Simulation summary

[HSE06-D3(BJ)//r²SCAN+rVV10] bare m-HfO2(-111) surface, etch step *OH + *OH → *O + H2O(g) (H2O forming from OH and a neighbouring OH; once the site has reacted with 2 HF), 1.31 nm² cell (remark: not checked against measurements; a higher saddle may lie on the way; the initial surface may have a lower form; the reference surface relaxed to a lower form; the saddle covers only a later part of the step): activation energy = 1.73 eV
[RPBE on r²SCAN geometries] W [Pm-3n], interstitial Si (remark: not checked against measurements): Si defect formation energy (reference: elemental bulk Si) = 4.96 eV